Computed values

amorphous C68H32 at 1.969 g/cm³ / r2SCAN+rVV10 (remark: a learned potential made the glass) / elastic modulus 152.599 GPa / average number of nearest neighbors per atom 3.251 / mean bond length ⟨d⟩ 1.440 angstrom / per-atom formation energy 0.223 eV/atom / calculated pressure 6.040 GPa
amorphous Ta–La–O (26 at.% Ta, 3.6 at.% La and 70.4 at.% O) / r2SCAN+rVV10 (remark: a learned potential made the glass) / site-averaged La Born charge 4.50 e / site-averaged O Born charge -2.46 e / site-averaged Ta Born charge 6.06 e